incoming Cl atom adsorbed on Mo(110) with 6.2 I per nm² already on the surface, lateral cell area: 1.12 nm² / rev-vdW-DF2 / q_Bader(ads): -0.60 e / adsorption-induced work function shift Δφ: 0.00 eV / highest harmonic wavenumber of the adsorbate: 249 1/cm